amorphous InGaZnO₄ generated with a cooling rate of 270 K/ps, O atom (bonded to 1 In and 2 Ga; 2.91 Å from the defect) at interstitial H (charge +1; as a hydroxyl; nearest metals Ga at 2.5 Å, Zn at 2.5 Å, Ga at 2.7 Å, Ga at 3.4 Å and In at 3.4 Å) by HSE06 on r2SCAN geometries (remark: such values missed their lab check; a learned potential made the glass) => ¹⁷O C_Q 6.20 MHz
amorphous In-Ga-Zn oxide (In:Ga:Zn = 2:1:1), O atom (bonded to 1 In and 2 Ga at 1.82 to 2.13 Å), defect-free, quenched sample 1 by r2SCAN (remark: such values missed their lab check; a learned potential made the glass) => ¹⁷O C_Q 3.53 MHz, EFG asymmetry parameter η 0.17